DFT results

Within r2SCAN, Hf₄C₂SbS (P6̄m2) is found to have a per-atom electron population of the occupied Sb(5p) states of 3.5, a band center ε_5p − E_F of occupied Sb states of -3.66 eV, a per-atom electron population of the occupied S(3p) states of 4.6 and a band center ε_3p − E_F of occupied S states of -5.52 eV.
Within r²SCAN+rVV10, C₆H₁₄O (C2/m) is found to have a per-atom electron population of the occupied C(2p) states of 3.0, a VBM-referenced center of mass of the occupied C 2p partial DOS of -4.24 eV, a per-atom electron population of the occupied H(1s) states of 0.7, a VBM-referenced center of mass of the occupied H 1s partial DOS of -4.55 eV, a per-atom electron population of the occupied O(2p) states of 4.5 and a VBM-referenced center of mass of the occupied O 2p partial DOS of -2.97 eV.
Within r²SCAN+U, VCaP₂O₇ (P2₁/c) is found to have a per-atom electron population of the occupied V(3d) states of 3.4, a VBM-referenced center of mass of the occupied V 3d partial DOS of -0.71 eV, a per-atom electron population of the occupied P(3p) states of 0.9, a VBM-referenced center of mass of the occupied P 3p partial DOS of -7.79 eV, a per-atom electron population of the occupied O(2p) states of 4.9 and a VBM-referenced center of mass of the occupied O 2p partial DOS of -5.65 eV.
CsErSe2 (R-3m) was studied in r²SCAN+rVV10, where its per-atom electron population of the occupied Cs(5p) states equals 6.0, its VBM-referenced center of mass of the occupied Cs 5p partial DOS equals -8.41 eV, its per-atom electron population of the occupied Er(5d) states equals 1.8, its per-atom electron population of the occupied Se(4p) states equals 4.9 and its VBM-referenced center of mass of the occupied Se 4p partial DOS equals -1.58 eV.
Within r²SCAN+U, Rb₃CuMn₂Cl₉ (rubidium copper manganese chloride) (C2/m) is found to have a per-atom electron population of the occupied Rb(4p) states of 6.0, a VBM-referenced center of mass of the occupied Rb 4p partial DOS of -9.32 eV, a per-atom electron population of the occupied Cu(3d) states of 9.4, a VBM-referenced center of mass of the occupied Cu 3d partial DOS of -1.93 eV, a per-atom electron population of the occupied Mn(3d) states of 5.2 and a VBM-referenced center of mass of the occupied Mn 3d partial DOS of -3.11 eV.
YMg2Pd4Sn (R-3m) was studied in r2SCAN, where its per-atom electron population of the occupied Y(4d) states equals 2.1, its band center ε_4d − E_F of occupied Y states equals -2.90 eV, its per-atom electron population of the occupied Pd(4d) states equals 9.5, its band center ε_4d − E_F of occupied Pd states equals -3.40 eV, its per-atom electron population of the occupied Sn(5s) states equals 1.4 and its band center ε_5s − E_F of occupied Sn states equals -8.33 eV.
Within r²SCAN+rVV10, RaAcCuTe₃ (radium actinium copper telluride) (Cmcm) is found to have a per-atom electron population of the occupied Cu(3d) states of 9.8, a VBM-referenced center of mass of the occupied Cu 3d partial DOS of -1.61 eV, a per-atom electron population of the occupied Ac(6d) states of 2.0, a per-atom electron population of the occupied Ac(5f) states of 0.5, a VBM-referenced center of mass of the occupied Ac 5f partial DOS of -2.45 eV and a per-atom electron population of the occupied Te(5s) states of 1.7.
Within r2SCAN, Sc4NiAg3 (P4/mmm) is found to have a per-atom electron population of the occupied Sc(3d) states of 1.9, a band center ε_3d − E_F of occupied Sc states of -1.82 eV, a per-atom electron population of the occupied Ni(3d) states of 8.9, a band center ε_3d − E_F of occupied Ni states of -2.02 eV, a per-atom electron population of the occupied Ag(4d) states of 9.7 and a band center ε_4d − E_F of occupied Ag states of -5.40 eV.
Within r²SCAN+U, Sr4NiRh3O12 (Im-3m) is found to have a per-atom electron population of the occupied Ni(3d) states of 8.1, a band center ε_3d − E_F of occupied Ni states of -3.60 eV, a per-atom electron population of the occupied Rh(4d) states of 6.7, a band center ε_4d − E_F of occupied Rh states of -4.62 eV, a per-atom electron population of the occupied O(2p) states of 5.0 and a band center ε_2p − E_F of occupied O states of -3.38 eV.
Ba2RhAgIn6 (P-3m1) was studied in r2SCAN, where its per-atom electron population of the occupied In(5s) states equals 1.3, its band center ε_5s − E_F of occupied In states equals -5.29 eV, its per-atom electron population of the occupied In(5p) states equals 2.2 and its band center ε_5p − E_F of occupied In states equals -2.30 eV.
Within r²SCAN+U, Ga₂V₂O₇ (gallium vanadium oxide) (C2/c) is found to have a per-atom electron population of the occupied Ga(4s) states of 0.5, a VBM-referenced center of mass of the occupied Ga 4s partial DOS of -7.84 eV, a per-atom electron population of the occupied Ga(4p) states of 0.7, a VBM-referenced center of mass of the occupied Ga 4p partial DOS of -5.81 eV, a per-atom electron population of the occupied V(3d) states of 3.0 and a VBM-referenced center of mass of the occupied V 3d partial DOS of -4.03 eV.
Within r2SCAN, intermetallic YAu₂Cd (Fm3̄m) is found to have a per-atom electron population of the occupied Y(4d) states of 2.4, a band center ε_4d − E_F of occupied Y states of -2.82 eV, a per-atom electron population of the occupied Au(5d) states of 9.7, a band center ε_5d − E_F of occupied Au states of -4.80 eV, a per-atom electron population of the occupied Cd(4d) states of 10 and a band center ε_4d − E_F of occupied Cd states of -9.15 eV.
Ca2Mg3Ga (Cm) was studied in r2SCAN, where its per-atom electron population of the occupied Ga(4s) states equals 1.7, its band center ε_4s − E_F of occupied Ga states equals -5.97 eV, its per-atom electron population of the occupied Ga(4p) states equals 3.8 and its band center ε_4p − E_F of occupied Ga states equals -1.58 eV.
Within r2SCAN, Pb₂BiAlS₅ (lead bismuth aluminum sulfide) (Cmc2₁) is found to have a per-atom electron population of the occupied Pb(6s) states of 1.9, a VBM-referenced center of mass of the occupied Pb 6s partial DOS of -6.91 eV, a per-atom electron population of the occupied Pb(6p) states of 1.4, a per-atom electron population of the occupied Bi(6s) states of 2.0, a VBM-referenced center of mass of the occupied Bi 6s partial DOS of -9.76 eV and a per-atom electron population of the occupied Bi(6p) states of 2.1.
Within r2SCAN, ordered Mg₀.₅Zn₀.₅PdAl (P3̄m1) is found to have a per-atom electron population of the occupied Pd(4d) states of 9.5, a band center ε_4d − E_F of occupied Pd states of -4.04 eV, a per-atom electron population of the occupied Zn(3d) states of 9.9, a band center ε_3d − E_F of occupied Zn states of -8.29 eV, a per-atom electron population of the occupied Al(3p) states of 2.7 and a band center ε_3p − E_F of occupied Al states of -3.94 eV.
Within r2SCAN, CoNiGa3 (P2/m) is found to have a per-atom electron population of the occupied Co(3d) states of 8.0, a band center ε_3d − E_F of occupied Co states of -1.98 eV, a per-atom electron population of the occupied Ni(3d) states of 8.9, a band center ε_3d − E_F of occupied Ni states of -2.50 eV, a per-atom electron population of the occupied Ga(4s) states of 1.1 and a band center ε_4s − E_F of occupied Ga states of -7.45 eV.
PON₉ (P2₁/c) was studied in r²SCAN+rVV10, where its per-atom electron population of the occupied P(3p) states equals 1.5, its VBM-referenced center of mass of the occupied P 3p partial DOS equals -7.01 eV, its per-atom electron population of the occupied O(2p) states equals 4.9, its VBM-referenced center of mass of the occupied O 2p partial DOS equals -2.09 eV, its per-atom electron population of the occupied N(2p) states equals 3.1 and its VBM-referenced center of mass of the occupied N 2p partial DOS equals -4.42 eV.
Within r2SCAN, CaZr₂F₁₀ (calcium zirconium fluoride) (C2/c) is found to have a per-atom electron population of the occupied Zr(4d) states of 1.5, a VBM-referenced center of mass of the occupied Zr 4d partial DOS of -2.81 eV, a per-atom electron population of the occupied F(2p) states of 5.6 and a VBM-referenced center of mass of the occupied F 2p partial DOS of -1.61 eV.
Fe₁₀GaB₃ (iron gallium boride) (Fm3̄m) was studied in r2SCAN, where its per-atom electron population of the occupied Fe(3d) states equals 6.7, its band center ε_3d − E_F of occupied Fe states equals -2.82 eV, its per-atom electron population of the occupied Ga(4s) states equals 1.3, its band center ε_4s − E_F of occupied Ga states equals -7.48 eV, its per-atom electron population of the occupied Ga(4p) states equals 2.7 and its band center ε_4p − E_F of occupied Ga states equals -3.82 eV.
intermetallic SrLa₈Ir₄ (C2/m) was studied in r2SCAN, where its per-atom electron population of the occupied La(5d) states equals 2.1, its band center ε_5d − E_F of occupied La states equals -2.15 eV, its per-atom electron population of the occupied La(4f) states equals 0.2, its band center ε_4f − E_F of occupied La states equals -2.41 eV, its per-atom electron population of the occupied Ir(5d) states equals 8.0 and its band center ε_5d − E_F of occupied Ir states equals -2.88 eV.
Within r2SCAN, CrCm₂N₄ (Pnma) is found to have a per-atom electron population of the occupied Cr(3d) states of 4.2, a VBM-referenced center of mass of the occupied Cr 3d partial DOS of -3.99 eV, a Cm 6d electron count per atom (filled states) of 1.3, a mean energy of filled Cm 6d states referenced to the top of the valence band of -3.07 eV, a Cm 5f electron count per atom (filled states) of 7.1 and a mean energy of filled Cm 5f states referenced to the top of the valence band of -2.16 eV.
Within r2SCAN, HoCu₂Si₂ (holmium copper silicide) (I4/mmm) is found to have a per-atom electron population of the occupied Ho(5d) states of 2.4, a band center ε_5d − E_F of occupied Ho states of -3.10 eV, a per-atom electron population of the occupied Cu(3d) states of 9.7, a band center ε_3d − E_F of occupied Cu states of -3.95 eV, a per-atom electron population of the occupied Si(3p) states of 3.2 and a band center ε_3p − E_F of occupied Si states of -3.77 eV.
Within r²SCAN+rVV10, Y₂MnTe₄ (yttrium manganese telluride) (Fd3̄m) is found to have a per-atom electron population of the occupied Y(4d) states of 1.8, a per-atom electron population of the occupied Mn(3d) states of 5.3, a VBM-referenced center of mass of the occupied Mn 3d partial DOS of -3.29 eV, a per-atom electron population of the occupied Te(5s) states of 1.7, a VBM-referenced center of mass of the occupied Te 5s partial DOS of -10.47 eV and a per-atom electron population of the occupied Te(5p) states of 4.7.
SrAl₂SnSi (strontium aluminum tin silicide) (P3m1) was studied in r2SCAN, where its per-atom electron population of the occupied Al(3p) states equals 1.9, its band center ε_3p − E_F of occupied Al states equals -4.26 eV, its per-atom electron population of the occupied Sn(5s) states equals 1.3, its band center ε_5s − E_F of occupied Sn states equals -7.53 eV, its per-atom electron population of the occupied Sn(5p) states equals 3.4 and its band center ε_5p − E_F of occupied Sn states equals -2.48 eV.